Calculated properties

1. HfO2 (Pca21), Ti on Hf's site next to interstitial H, charge -3, spin 1, about C1 symmetry, nucleus: O with 3 Hf at 2.04 to 2.32 Å, 1 H at 2.15 Å and 1 Ti at 2.25 Å, 2.25 Å from the atom with the most spin: hybrid DFT (HSE06) (remark: the electron may be partly the host's own) isotropic ¹⁷O hyperfine constant A_iso 1.94 MHz, axial component of the ¹⁷O hyperfine tensor, (A∥ − A_iso)/2 -0.54 MHz, ¹⁷O CQ 0.51 MHz, EFG asymmetry (Vxx − Vyy)/Vzz 0.74, net spin within the atom's Voronoi cell 0.029 electrons, l = 0 projected spin population in the atom's PAW sphere -0.001 electrons
2. wurtzite zinc oxide (#186), Zn-site Li complexed with Zn-site Li, defect charge -1, electron spin 1/2, point symmetry ~C1: DD-PBE0 on HSE06 geometries integrated spin density summed over all Li sites 0.01 electrons, integrated spin density summed over all O sites 0.98 electrons, integrated spin density summed over all Zn sites 0.02 electrons
3. amorphous indium gallium zinc oxide with an atomic ratio of In:Ga:Zn = 1:1:2, H that isn't a hydroxyl's at an O vacancy holding one H (charge 0; with one electron trapped on metals): HSE06 on r2SCAN geometries (remark: not checked against measurements; a learned potential made the glass; such forms are almost never the stable ones; some sites may ionize in a larger cell; some sites have a separate and much higher structure than the next lower charge's) isotropic part of the hydrogen-1 hyperfine tensor averaged over 22 sites 38 MHz, lowest ¹H Fermi contact hyperfine coupling among 22 sites 3.0 MHz, highest ¹H isotropic hyperfine coupling A_iso among 22 sites 209 MHz, 1σ dispersion in the isotropic part of the ¹H hyperfine tensor over 22 sites 50 MHz, ⟨A_iso⟩ for ¹H over the 4 sites bonded to 1 Ga plus 1 Zn 27 MHz, ⟨A_iso⟩ for ¹H over the 3 sites bonded to 1 In plus 1 Zn 53 MHz
4. Sc₂Al (amorphous), rapidly cooled from the melt, vibrations excluded: PBEsol + Kubo-Greenwood (remark: the same calculation in r2SCAN missed its lab check on glasses; a learned potential made the glass) resistivity at 0 K 197 μΩ cm
5. germanium-I, Ir at a substitutional site, lowest-energy structure taken separately for each charge: hybrid DFT (HSE06) (remark: the spin is unsure) minimum principal component of the elastic dipole tensor, charge state -1, Fermi level at the valence band maximum (positive for expansion) -7.3 eV, P2 (principal elastic dipole components ordered P1 ≤ P2 ≤ P3, positive = expansive), q = -1, EF = E_VBM -5.9 eV, most positive principal value of the elastic dipole tensor for charge state -1, Fermi level pinned at the VBM (positive for an expansive defect) 8.1 eV
6. cubic Mo₃Al intermetallic (#223), Al-site Mn: DFT (r2SCAN) (remark: not checked against measurements) Mn impurity formation energy, referenced to bulk Mn and bulk Al 1.27 eV
7. gaseous BiPh3, name: triphenylbismuth: binary-encounter-Bethe (BEB) theory on G0W0 levels//ωB97X-D3(BJ) (remark: not checked against measurements) total electron-impact ionization cross section at 10 eV 1.38 Å², total electron-impact ionization cross section at 12 eV 4.50 Å², total electron-impact ionization cross section at 15 eV 10.4 Å², total electron-impact ionization cross section at 20 eV 20.9 Å², total electron-impact ionization cross section at 30 eV 35.6 Å², total electron-impact ionization cross section at 50 eV 46.6 Å²
8. the reaction CH3CH2I* → CH2CH2I* + H* on Rh(111) precovered with 1.9 acac per nm², 1.57 nm² cell, acac: acetylacetonate: harmonic transition-state theory on RPBE//rev-vdW-DF2 (remark: the reactant is unbound in this method, so this means little) lg(k_fwd/s⁻¹) at 200 °C 0.5, lg(k_fwd/s⁻¹) at 300 °C 2.5, lg(k_fwd/s⁻¹) at 400 °C 3.9
9. NH₂/NH-terminated β-Si₃N₄(0001) (6.0 NH₂ nm⁻², 6.0 NH nm⁻²), reaction N-SiH(NMe2)2* + NH2 → N-SiH(NH2)(NMe2)* + NMe2 (ligand's substitution by a radical; following N-H* + SiH(NMe2)3 → N-SiH(NMe2)2* + HNMe2; the grafted Si is bonded to one NH of the surface), 1.50 nm² surface cell: RPBE//r2SCAN+rVV10 (remark: not checked against measurements; an electron probably moves on adsorption; the surface has already gained unpaired spins) precursor-state adsorption energy before reaction (negative = bound) -0.10 eV
10. Aurivillius-phase SrBi2Ta2O9 (Cmc21), Ir on Bi's site: DFT (r2SCAN) (remark: this charge state isn't settled) QTAIM charge of the Ir atom with the defect in the +4 charge state 2.27 e, QTAIM charge of the Ir atom with the defect in the +3 charge state 2.12 e
11. Hf₀.₅Zr₀.₅O₂ (orthorhombic, (100) orientation) on SiO₂ (amorphous), Hf atom (bonded to 6 O at 1.97 to 2.70 Å and 1 N at 2.05 Å; bonded to the added N; 1.3 Å into the orthorhombic Hf0.5Zr0.5O2 from the interface) at an O vacancy with added N (charge -1; 0.3 Å into the orthorhombic Hf0.5Zr0.5O2 from the interface) in a stack: PBEsol ΔSCF on HSE06 geometries (remark: atoms' shifts narrowly missed their lab check; one small model of the interface; the alloy is an ordered stand-in; the frozen core made Hf's shifts 21% too large in test molecules) ΔEB(Hf 4f) relative to the mean defect-free o-Hf₀.₅Zr₀.₅O₂ line -0.78 eV, initial-state term of the Hf 4f binding-energy shift relative to the average line in the orthorhombic Hf₀.₅Zr₀.₅O₂ without the defect -0.88 eV, final-state contribution to the Hf 4f core-level shift relative to the average line inside defect-free orthorhombic Hf₀.₅Zr₀.₅O₂ 0.10 eV
12. pristine copper (111) surface, one impact of a neutral 25 eV O atom, incidence: normal, impact parameters: 0.71 Å and 1.90 Å (two first-layer Cu atoms), slab temperature: 0 K, depth origin: topmost host atom, positive downward: r2SCAN molecular dynamics (remark: one trajectory, not a mean) depth of the impinging particle after 20.6 fs of simulation time -0.48 angstrom, depth of the impinging particle after 26 fs of simulation time -0.60 angstrom, depth of the impinging particle after 30.9 fs of simulation time -0.87 angstrom, depth of the impinging particle after 36 fs of simulation time -1.22 angstrom, depth of the impinging particle after 46.4 fs of simulation time -2.11 angstrom, depth of the impinging particle after 51.9 fs of simulation time -2.52 angstrom
13. zircon (ZrSiO₄), H interstitial defect complexed with Zr-site La, charge +1, spin 1/2, about C1 symmetry, nucleus: O with 1 Si at 1.67 Å and 2 Zr at 2.24 to 2.29 Å, 2.4 Å from the atom with the most spin: hybrid DFT (HSE06) (remark: this charge is never the stable one) p-projected spin magnetization within the atom's PAW sphere 0.323 electrons
14. the reactant complex of the gas-phase protolysis Ir(NH2)F5 + NH3 → Ir(NH2)2F4 + HF, quartet: PBE0-D3(BJ)//ωB97X-D3(BJ) (remark: not checked against measurements; strong spin-orbit coupling is left out) H − H(separated reactants) at 298 K -34.6 kJ/mol
15. gaseous Ni(CO)2(NH3), name: amminedicarbonylnickel: binary-encounter-Bethe (BEB) theory on G0W0 levels//ωB97X-D3(BJ) (remark: not checked against measurements) electron-impact ionisation rate coefficient for Maxwellian electrons at kT = 2 eV 9e-16 m³/s, electron-impact ionisation rate coefficient for Maxwellian electrons at kT = 3 eV 4.6e-15 m³/s, electron-impact ionisation rate coefficient for Maxwellian electrons at kT = 5 eV 2.1e-14 m³/s, electron-impact ionisation rate coefficient for Maxwellian electrons at kT = 10 eV 9.6e-14 m³/s
16. Ga3AlP4 (P-43m), Re on Al's site, an ordered alloy, with the pure elements as reservoirs: hybrid DFT (HSE06) (remark: a hybrid suits this metal reservoir poorly; not checked against measurements) defect formation energy at mid-gap 3.00 eV, favored charge state for the Fermi level at the gap center 0.00 e, defect formation energy of the +2 charge state for EF at the valence band edge 2.42 eV, defect formation energy of the +1 charge state for EF at the valence band edge 2.47 eV, defect formation energy of the 0 charge state for EF at the valence band edge 3.00 eV, defect formation energy of the -1 charge state for EF at the valence band edge 4.89 eV
17. amorphous indium gallium zinc oxide with an atomic ratio of In:Ga:Zn = 3:1:1, In atom (neighbours O at 2.02, 2.02, 2.13 and 2.17 Å; nearest metal Zn at 3.23 Å; 2.23 Å from the defect) at an O vacancy (charge +2; the missing O was bonded to 2 In and 2 Zn; nearest metals Zn at 2.1 Å, In at 2.2 Å, In at 2.4 Å, Zn at 3.1 Å and In at 3.8 Å): LAK on r2SCAN geometries (remark: such values missed their lab check, which had only other elements; a learned potential made the glass) indium-115 quadrupolar coupling C_Q -345 MHz, electric-field-gradient (EFG) asymmetry η 0.71
18. amorphous indium gallium zinc oxide with an atomic ratio of In:Ga:Zn = 5:1:6, In atom (bonded to 5 O at 2.05 to 2.29 Å), melt-quench model no. 6, without defects: HSE06 on r2SCAN geometries (remark: such values missed their lab check, which had only other elements; a learned potential made the glass; the sign means little, as η is near 1) indium-115 quadrupolar coupling C_Q 294 MHz
19. Si(001)-(2×1), bare except at the reaction site, reaction SbH2* → SbH* + H* (decomposition of an adsorbed fragment; the group's H moves to a surface Si atom that is three or more bonds from its site, and its Sb atom bonds to a surface Si atom that is bonded to its site) at the two atoms of one dimer (Si-SbH2 and Si-H), 2.36 nm² surface cell: rev-vdW-DF2//r2SCAN+rVV10 (remark: r2SCAN+rVV10 missed its lab check on barriers; a bare dimer is flat rather than buckled in some state; a spin crossing wasn't calculated; its electronic state is in doubt; the forward barrier counts from a state in which a bond has already changed) ΔE‡ (from an intermediate) 0.61 eV, Eb,rev from an intermediate state 0.57 eV
20. 4H-SiC(0001), with one OH on each top Si atom, band of the bend of OH bonded to Si (the 2nd highest in wavenumber of 4 such; one mode per cell) at the reacting site after the step O-H* + Hf(NMe2)4 → O-Hf(NMe2)3* + HNMe2, 1.0 nm² cell: rev-vdW-DF2 (remark: an idealized termination; the product may have lower forms) harmonic vibrational frequency 998 cm^-1
21. amorphous indium gallium zinc oxide with an atomic ratio of In:Ga:Zn = 1:4:1, O atom (bonded to 1 In and 2 Ga; 2.53 Å from the defect) at an O vacancy holding two H (charge 0; as two H on metals; the missing O was bonded to 1 In, 1 Ga and 2 Zn; nearest metals Zn at 1.9 Å, Zn at 2.0 Å, In at 2.2 Å, Ga at 2.3 Å and Ga at 3.6 Å): DFT (r2SCAN) (remark: not checked against measurements; a learned potential made the glass; includes a lasting rearrangement of the glass; with the core hole its sign may differ) initial-state O 1s core-level binding energy shift relative to the O average in the defect-free film -0.12 eV, initial-state O 1s core-level binding energy shift relative to the same atom in the defect-free structure -0.14 eV
22. amorphous SiC:H with a hydrogen content of 42 at.% (simulation cell Si₄₀C₄₄H₆₀), reaction Si-Si + H2S → Si-SH + H-Si of one molecule with one Si-Si bond, at one 2.39 Å bond picked for a low product, with the attacked Si bonded to 2 C and 2 Si, and the leaving Si to 1 H, 2 C and 1 Si at angles of 98°, 116° and 116° to the bond: transition-state theory on r2SCAN+rVV10 (remark: not checked against measurements; the glass is a bond-switching model; other bonds change too; no tunnelling or back reaction) pre-exponential factor including the ZPE term at 900 °C (log10 of the value in s⁻¹) 13.2
23. monoclinic ZrO2 (P21/c), Ni on Zr's site, charge -2, spin 1, about C1 symmetry, nucleus: Ni with 5 O at 1.98 to 2.27 Å, part of the defect and with the most spin: hybrid DFT (HSE06) (remark: transition-metal guests' couplings missed their lab check; much of the isotropic part may be the PAW potential's error; the orbital term is left out, and may be large) principal component of A(⁶¹Ni) with the smallest absolute value 65.5 MHz, intermediate-magnitude principal value of the ⁶¹Ni hyperfine tensor 70.4 MHz, largest-magnitude principal value of the ⁶¹Ni hyperfine tensor 80.7 MHz, ⁶¹Ni core-polarisation contact hyperfine term 88.3 MHz
24. amorphous Ga-Zn mixed oxide with a molar Ga-to-Zn ratio of 2:1, Ga atom (bonded to 5 O; to 4 O without the defect; 2.50 Å from the defect) at interstitial H (charge +1; as a hydroxyl; nearest metals Ga at 2.3 Å, Zn at 2.4 Å, Ga at 2.5 Å, Ga at 2.5 Å and Zn at 2.6 Å): HSE06 on r2SCAN geometries (remark: such values missed their lab check; a learned potential made the glass) ⁷¹Ga NMR quadrupolar coupling parameter C_Q -16.0 MHz
25. a shorted capacitor of polar (Pca21) Hf0.5Zr0.5O2 (111) between Rh(111) electrodes, 6 cation planes thick, ordered alloy, fcc Rh strained to fit the film, abrupt single-domain model, polarization counted from cubic fluorite, with 1 O added for each outermost cation at its top interface, at the bottom electrode: r2SCAN+rVV10 (remark: this method missed its lab check; includes any change in the interface's bonding) electron barrier with polarization pointing away from the electrode minus that with it pointing toward the electrode 0.01 eV, effective screening length of the metal–ferroelectric interface 0.001 angstrom
26. rhombohedral lanthanum aluminate, La-site Sr, total magnetic moment 2 μB for q = +1 and 1 μB for q = 0: HISS (remark: from an extrapolated curve; such values missed their lab check) ΔE_rel at q = +1, initial geometry q = 0 1.13 eV, mean number of phonons emitted (Huang–Rhys factor) on relaxing in charge state +1 from the charge 0 geometry 33
27. transition state of the gas-phase abstraction reaction between Ti(CH₃)Cl₃ and SiH₃ to give Ti(CH₃)Cl₂ and SiH₃Cl, reaction path with 2S+1 = 2: ωB97X-D3(BJ) magnitude of the imaginary vibrational frequency 62 cm^-1, r(Ti–Si) for the extra bond linking the two reactants 2.75 angstrom, Ti–Si Mayer BO (additional inter-reactant bond) 0.48, Σq_Hirshfeld (atoms of reactant 1) -0.10 e, net spin population on the first reactant fragment 0.55
28. gaseous SeCl3, name: selenium trichloride: G0W0@ωB97X-D3(BJ)//ωB97X-D3(BJ) (remark: not checked against measurements) binding energy of occupied level 13 counted down from the HOMO, degenerate levels counted once 21.6 eV, binding energy of occupied level 14 counted down from the HOMO, degenerate levels counted once 22.2 eV, binding energy of occupied level 15 counted down from the HOMO, degenerate levels counted once 25.1 eV, binding energy of occupied level 16 counted down from the HOMO, degenerate levels counted once 25.4 eV, binding energy of occupied level 17 counted down from the HOMO, degenerate levels counted once 27.8 eV
29. antipolar orthorhombic (Pbca) Hf0.5Zr0.5O2 with Mg on 6.25% of the cation sites and compensating vacancies on 3.12% of the O sites, clamped to the polar phase's (001) plane at -2% biaxial strain, in its own lowest orientation, one quasi-random Hf15Zr15Mg2O62 cell: r2SCAN+rVV10 effective coordination number of Mg 5.7, d_mean(Mg), bond length 2.116 angstrom, effective coordination number of Hf 6.7, d_mean(Hf), bond length 2.124 angstrom, effective coordination number of Zr 6.6, d_mean(Zr), bond length 2.139 angstrom
30. MFM capacitor at 0 V (ferroelectric: tetragonal P4mm PbZr₀.₅Ti₀.₅O₃ (001), both electrodes: Pd (001)), 17-cation-layer film ending in PbO, ordered cation arrangement, fcc Pd coherently strained to the film, monodomain: RPBE on r2SCAN+rVV10 geometries (remark: the same calculation in r2SCAN+rVV10 missed its lab check; an interface reacted; includes any change in the interface's bonding) electron barrier with polarization pointing away from the electrode minus that with it pointing toward the electrode -0.20 eV
31. tetragonal (P42/nmc) Hf0.5Zr0.5O2 with La on 3.12% of the cation sites and F on 1.56% of the anion sites, stress-free, one quasi-random Zr16Hf15LaO63F cell: HSE06 on r2SCAN+rVV10 geometries (remark: the same calculation in r2SCAN+rVV10 missed its lab check) energy referenced to the polar Pca21 structure 50.2 meV per formula unit
32. Pt at the coincidence interface of Ru(0001) with β-Si3N4(0001), one solute atom per 1.58 nm², matched at 25:3 surface cells, rotated by 30°, Si3N4 strained by 2.6% and 2.6%: DFT (r2SCAN) (remark: this method missed its lab check; an idealized interface, with no sites tried inside the Si3N4; the fracture surfaces are metastable) free-surface minus interface segregation energy per solute atom (Rice-Wang, negative = embrittling), with the solute on the Ru fracture surface -0.01 eV, solute-induced change in work of separation, with the solute on the Ru side after fracture 0.00 J m-2